## NbW4Co5 (space group P4/mmm)
BLYP results
calculated bandgap: 0.00 eV

## ZrS2 (zirconium disulfide) (space group R-3m)
mTASK results
calculated bandgap: 1.77 eV
measured: ZrS2 (P-3m1): band gap 1.7 eV

## Sc4PSe3 (space group I4/mmm), on the lattice of Sc4AsSe3
AM05 results
near-Fermi-level density of states (DOS, window half-width ≈ 0.2 eV): 0.434 states/eV per atom

## MoZrSeTe3 (space group P3m1), +2.25% shear strain between [11-20] and [0001]
PBEsol+DMFT results
largest persistent d-electron local moment in the paramagnet: 0.071 Bohr magnetons
largest instantaneous d-shell moment m_inst: 1.811 Bohr magnetons
QP mass enhancement: 1.023

## Sc2FeVO6 (space group R3), -2.4% biaxial strain in the (0001) plane
optB86b-vdW results
near-Fermi-level density of states (DOS, window half-width ≈ 0.2 eV): 0.953 states/eV per atom
spin polarization near EF: -2.19 %
largest local magnetic moment (spin contribution): 3.355 Bohr magnetons

## Sc5PdAl4 (space group P4/mmm), on the lattice of Sc5PdGa4
r2SCAN meta-GGA results
elastic modulus C44: 81.04 GPa
ν_VRH: 0.302

## Ta2Co3Si (space group P63/mmc)
PBEsol+SOC results
calculated bandgap: 0.00 eV

## LiBSe2 (space group I-42d), -1.5% uniaxial strain along [001]
rSCAN results
electron band mass: 0.41 m0